DFT results

Crystal, Symmetry, Case, Theory, Remark, Result
Si(100)-(2×1) with one OH and one H coadsorbed on each dimer in a non-alternating arrangement along the row, -, "Cl atom (in BCl2; bonded to B; one of 2 alike) of reacted BCl3 (split into BCl2HO (with OH from the slab, with no bond to the surface) and Cl (on Si)), surface concentration Γ = 0.85 nm⁻²", HSE06 ΔSCF on r2SCAN+rVV10 geometries, "its lab check passed, but had no case like this; other products may be lower", "core-level Cl 2p3/2 binding energy (from the vacuum level of the adsorbate-free surface, calibrated to one measured line) 204.58 eV"
MgO, Fm-3m, "interstitial H next to interstitial H, charge -1, spin 1/2, about D2h symmetry, nucleus: Mg with 2 H at 1.76 Å and 4 O at 2.03 to 2.14 Å, 1.76 Å from the atom with the most spin, mean of 2 alike", PBEsol on HSE06 geometries, this charge is never the stable one, net spin on the atom (in its Voronoi cell) 0.009 electrons
elementary step BH2Br* + * → BHBr* + H* on W(110), -, -, rev-vdW-DF2, -, B-H distance in the transition state (breaking bond) 2.11 Å; magnitude of the transition state's imaginary frequency (rigid slab) 574 cm-1; net Bader charge on the adsorbate in the transition state -0.94 e; zero-point correction to the forward barrier -0.12 eV
Ta(CH3)3Cl2 adsorbed on the N termination of epsilon-TaN(10-11), -, -, detailed balance with unit sticking on rev-vdW-DF2, "this method missed its lab check on binding energies; some starts fell apart, so it may be short-lived", log10 of the desorption rate constant in s⁻¹ (200 °C) -15.9; log10 of the desorption rate constant in s⁻¹ (300 °C) -9.6; log10 of the desorption rate constant in s⁻¹ (400 °C) -5.3
gaseous ZrClBr3, -, name: tribromochlorozirconium, ωB97M-V//ωB97X-D3(BJ), -, Br 4p share of the orbital emptied by vertical ionization 100 %; root-mean-square radius of the orbital emptied by vertical ionization 2.6 Å
neutral Xe atom interacting with a neutral Pt atom in vacuum, -, "most stable electronic state found, E = 0 for the dissociated atoms", scalar-relativistic PBE0, "not checked against measurements; lacks spin-orbit coupling, which matters here", interaction energy (1.2 Å apart) 139.2 eV; interaction energy (1.3 Å apart) 88.98 eV; interaction energy (1.4 Å apart) 56.94 eV; interaction energy (1.5 Å apart) 36.25 eV; interaction energy (1.6 Å apart) 22.78 eV; interaction energy (1.8 Å apart) 8.241 eV
pseudomorphic Au on Rh(111), -, -, r2SCAN+rVV10, -, biaxial misfit strain (positive if stretched) (against its own fcc (111)) -7.6 %
reaction Ru(C2H5)Cp(CO)2* → Ru(cyclo[CCHCHCHCH])(C2H5)(CO)2* + H* on Ru(0001) precovered with 1.3 (Cp) per nm², -, in-plane cell area 1.59 nm², harmonic transition-state theory on RPBE//rev-vdW-DF2, "may be too fast, as any rise to the separated fragments isn't counted", "log10 of the forward rate constant in s⁻¹ (200 °C) 8.4; log10 of the forward rate constant in s⁻¹ (300 °C) 9.0; log10 of the forward rate constant in s⁻¹ (400 °C) 9.5; log10 of the reaction probability per collision from the gas (300 °C, if the layer doesn't block it) -8.4"
aqueous cleavage of the Si-N bond of Si(OSi(OH)3)(OH)2-NHSiH3 (a cluster model of nitride with silica on it) by water (helped by H3PO4), -, "extra explicit waters: 3, etchant: 1 M, mechanism: associative, path: alternative to the lowest found", r2SCAN-D4/SMD//B3LYP-D4, this method missed its lab check; ωB97M-V's Si-N barriers are far below those from measured etch rates, Gibbs energy barrier at 25 °C (largest rise from the reactants or any minimum reached first) 30.7 kJ/mol
single Sc atom on freestanding 1H-TaS2 monolayer with one S vacancy in the top S layer, -, -, r2SCAN+rVV10 on rev-vdW-DF2 geometries, "this method missed its lab check; noisy, as this method makes the sheet falsely magnetic; a site away from the opening is lower", "binding energy (at its deepest site, against the free atom, positive if bound) 5.60 eV; energy relative to an adatom on the pristine sheet (at its deepest site) 0.66 eV"
non-crystalline InGaZnO4 formed by cooling at 3 kelvin per picosecond, -, "Zn atom (bonded to 5 O; 3.83 Å from the defect) at an O vacancy holding two H (charge 0; as two H on metals; the missing O was bonded to 3 In and 1 Zn; nearest metals Zn at 1.9 Å, In at 2.2 Å, In at 2.2 Å, In at 2.3 Å and Ga at 3.1 Å)", HSE06 on r2SCAN geometries, such values missed their lab check; a learned potential made the glass, quadrupole coupling C_Q of ⁶⁷Zn -24.3 MHz
zinc-blende silicon carbide, -, titanium interstitial defect (Ti_i), r²SCAN, -, Bader charge of the Ti atom (defect charge +4) 1.58 e; Bader charge of the Ti atom (defect charge +3) 1.50 e
MoOCl3 adsorbed on Mo(110), -, -, rev-vdW-DF2, "some starts fell apart, so it may be short-lived", zero-point energy change on adsorption 0.01 eV; net Bader charge on the adsorbate -2.12 e; work function change on adsorption (one adsorbate per 1.12 nm²) -0.34 eV; highest harmonic wavenumber of the adsorbate 448 cm-1
"rearranged form of fluorinated monoclinic ZrO2(-111), with F, after replacing 3.0 O per nm² by 2 F each", -, "reaction O(surface) + 2 HF(g) → 2 F(surface) + H2O(g), 1.33 nm² cell", HSE06//r2SCAN+rVV10, "not checked against measurements; a rebuilt layer, which a real surface needn't reach", mean reaction energy (from zero up to this coverage) -1.13 eV; mean reaction energy (from 2.3 per nm² up to this coverage) -0.76 eV
a-InGaZnO (In:Ga:Zn = 2:2:1), -, "In atom (with a share of the trapped electrons; neighbours O at 2.15, 2.18, 2.27, 2.31 and 2.39 Å; nearest metal In at 2.83 Å; 2.74 Å from the defect) at interstitial H (charge -1; as a hydroxyl; nearest metals Ga at 2.4 Å, In at 2.6 Å, In at 2.7 Å, In at 3.2 Å and In at 3.2 Å)", r2SCAN ΔSCF, "not checked against measurements; a learned potential made the glass; metals trap two of the electrons, and in HSE06 such forms are almost never as stable as charge +1; includes a lasting rearrangement of the glass; without the cell's charged background, about 0.2 eV higher per unit of positive charge", core-level In 3d binding-energy shift (relative to its element's mean in the defect-free film) -0.39 eV
second transition state in the aqueous cleavage of the Si-N bond of SiH2(NH2)-NHSiH3 (a cluster model of hydrogen-rich nitride or polysilazane) by F⁻, -, "3 further explicit waters, etchant at 1 mol/L, associative path; at this point: H transfer", ωB97M-V/SMD//B3LYP-D4, -, Si-N Wiberg bond order (bond to the leaving group) 0.73; intrinsic atomic orbital charge on the central Si 1.30 e; intrinsic atomic orbital charge on the leaving N -1.17 e